With Meep, on r2SCAN, we obtain for Pd4Cu (I4/mmm) a WGP ER (λ = 365 nm) of 22.8 dB and a transmission of the wire grid at 365 nm of 67 %.

With r2SCAN, with independent particles, we obtain for tetragonal CoPtSn₄ (P4/mmm) an extinction coefficient k of the film at 193 nm of 2.43, a thin-film refractive index (n) at λ = 193 nm of 1.15 and a layer thickness d (OD = 3, λ = 193 nm) of 46 nm.

With r2SCAN meta-GGA, we obtain for tetragonal CeOs₂Si₂ (I4/mmm) an E_f of -0.78 eV atom⁻¹.

Calculations on hexagonal Hf₆RePb₂(112̄1) (P6̄2m) with r2SCAN+rVV10 yield a surface energy of 1.94 J m⁻².

With Meep, on r2SCAN, we obtain for trigonal BaCoO₂ (P3₁21) (gap: own, wavelength: 365, period: 100, width: 30, height: 150) a WGP ER (λ = 365 nm) of 9.1 dB and a transmission of the wire grid at 365 nm of 75 %.

Calculations on cubic CaIn (Pm3̄m) (spin-orbit: if heavy) with anisotropic Eliashberg theory in r2SCAN yield an anisotropic Eliashberg Tc with the r2SCAN functional (incl. SOC correction, if any) of 0.8 K.

With strained cells' levels (r2SCAN, without spin-orbit coupling), we obtain for monoclinic KAgZrTe₃ (P2₁/m) a deformation potential constant E_1 for electrons of 1.5 eV.

With a photodiode's simulation (drift-diffusion, with HSE06's gap and carriers and r2SCAN+rVV10's spectrum), we obtain for rutile GeO₂ (remark: for evenly absorbed light, since the calculation absorbs none) a photodiode cut-off frequency of 6.28 GHz and a saturation photocurrent density of 1693.2 A/cm².

Calculations on monoclinic K₂PaF₇ (C2/c) with r2SCAN meta-GGA yield an E_f of -3.77 eV atom⁻¹.

With G₀W₀@r2SCAN, we obtain for hexagonal BaGaGe (P6₃/mmc) a G0W0 quasiparticle lifetime of electrons 2 eV above the Fermi level of 4.6 fs, an electron IMFP at 2 eV (G0W0) of 2.7 nm, an electron IMFP at 5 eV (G0W0) of 0.9 nm, an inelastic lifetime τ of 2 eV holes in the G0W0 approximation of 4.1 fs and an inelastic scattering length of holes at 2 eV in the G0W0 approximation of 1.5 nm.

With HSE06+D3, we obtain for orthorhombic Au₂O(SeO₃)₂ (Pba2) an E_f of -0.33 eV atom⁻¹.

With r2SCANh, we obtain for monoclinic CuHgMn₂O₆ (C2/m) a calculated band gap E_g of 2.52 eV.

Calculations on La2CuIrO6 (P21/c) with r2SCAN meta-GGA yield an E_f of -2.30 eV atom⁻¹.

With Boltzmann equation in r2SCAN, with Ta's mass set to 92.9, we obtain for wolframite-type ScTaO₄ (P2/c) (temperature: 300, mass of: Ta, mass: 92.9) a share of κ_lat due to interband phonon tunnelling at 300 K (r2SCAN, Boltzmann equation, mass substitution on one element) of 5.00 %, a 4-phonon to total scattering rate ratio τ_4ph⁻¹/τ_tot⁻¹ for heat-carrying modes with one element's mass rescaled (phonon BTE, r2SCAN, 300 K) of 3.0 %, a κ-weighted median phonon MFP at 300 K with mass substitution on one element (Boltzmann transport, r2SCAN meta-GGA) of 30.5 nm, a κ_L along a at 300 K (BTE, r2SCAN, one element's mass modified) of 10.70 W/mK, a b-axis lattice thermal conductivity at 300 K (BTE, r2SCAN) with the atomic mass of one element changed of 7.73 W/mK and a phonon thermal conductivity in the c direction at 300 K from the BTE with r2SCAN force constants and one element assigned a different mass of 12.82 W/mK.

Calculations on Cd3ZnTe4 (P-43m) with r2SCAN+rVV10 yield a bulk modulus of 45 GPa.

Calculations on orthorhombic Sr₂Pd₄Tl₃ (Cmce) with r2SCAN meta-GGA yield a ρ_el-ph (T = 300 K, lowest-resistivity direction) of 37.10 μΩ·cm.